{"compound": "low quartz (SiO2)", "system": "sodium–magnesium complex (Na_i–Mg_Si), charge -1, atom: Na with 7 O at 2.14 to 2.74 Å and 1 Mg at 2.63 Å, part of the defect", "method": "r²SCAN", "Na Bader charge q (ground state) [e]": 0.86}
{"compound": "InN", "space_group": "P63mc", "system": "interstitial Na at the inversion domain boundary of the type IDB* on (10-10), charge +1", "method": "r²SCAN", "net atomic charge of Na from Bader analysis, lowest-energy site in the fault [e]": 0.81, "nearest-neighbour distance of Na at the lowest-energy site in the fault [Å]": 2.337, "sodium Bader net charge away from the fault (bulk-like site) [e]": 0.80, "distance between Na and its closest neighboring atom, far from the fault [Å]": 2.278}